When Si migration along the Si⁰–Si³⁺–O path at the Si(110)/SiO2 interface (model H, entry 17, Si–Si bond length 2.34 Å, Si–O–Si bond angle 129°) under -3.0% strain is calculated with HSE06 (VASP, on relaxed structures, arrangements: 3), the energy difference for the hop (final minus initial) is -0.340 eV.
When O/Co(0001) (30 L O2 at 200 K) is calculated with kinetic Monte Carlo on BEEF-vdW (VASP), the θO is 0.35 ML.